| compound | space group | theory | R at 589 nm [%] | n(589 nm) | extinction coefficient at 589 nm | n(193 nm) | extinction coefficient at 193 nm |
|---|---|---|---|---|---|---|---|
| Zr4TiIn5 | P4/mmm | GGA-PBEsol | 48.23 | 3.151 | 2.667 | 0.928 | 2.793 |